* amorphous GaZnO_x (Ga/Zn = 1/1), O atom (bonded to 1 Ga and 2 Zn at 1.82 to 1.95 Å) (the lower in coupling of 2 such), defect-free, quenched sample 6: DFT (r2SCAN) (remark: such values missed their lab check; a learned potential made the glass) quadrupole coupling C_Q of ¹⁷O 5.49 MHz, field-gradient asymmetry η 0.50
* a-In–Ga–Zn–O with cation ratio In:Ga:Zn = 1:1:2, Ga atom (bonded to 4 O; 3.51 Å from the defect) at an O vacancy (charge 0; the missing O was bonded to 2 Ga and 1 Zn; nearest metals Zn at 1.5 Å, Ga at 1.8 Å, Ga at 2.1 Å, Zn at 3.1 Å and Zn at 3.3 Å): DFT (r2SCAN) (remark: not checked against measurements; a learned potential made the glass; includes a lasting rearrangement of the glass; with the core hole its sign may differ) initial-state Ga 1s binding-energy shift (relative to its element's mean in the defect-free film) -0.01 eV, initial-state Ga 1s binding-energy shift (relative to the same atom without the defect) 0.06 eV